crystal; space group; theory; remark; energy of mixing from Nb2CrFe3 and Nb2CrRu3 in the R-3m structure [meV/atom]
Nb2CrFe2Ru; C2/m; SCAN+rVV10; doubtful: it includes the strain energy of another functional's geometry; -73.23